Simulation summary

compound  space group  case  method  calculated band gap [eV]  measured
C<sub>12</sub>H<sub>10</sub>Cl<sub>2</sub>HgN<sub>2</sub>O<sub>4</sub>  #2  -  vdW-DF3-opt2  2.0  -
B<sub>2</sub>BaBiO<sub>7</sub>Sb  #146  -  r2SCAN  2.9  -
O<sub>6</sub>SrTeZr  #149  -  DD-r2SCANH  6.0  -
Al<sub>2</sub>Ir  #225  -2% uniaxial strain along [111]  HSE06  0.0  -
r-Al<sub>2</sub>Ti  -  +1.5% biaxial strain in the (001) plane  LAK  0.0  -
barium hexafluorosilicate (BaSiF<sub>6</sub>)  #148  -  sX-LDA  10.0  -
AuBiPb  #156  +2% biaxial strain in the (0001) plane  HSE06  0.0  -
tin telluride (SnTe)  #139  on the lattice of PbTe  rVV10  0.0  SnTe (phase not stated): band gap = 0.3 eV (8e+20 carriers per cm³, 4.2 K, p-type, tunnelling)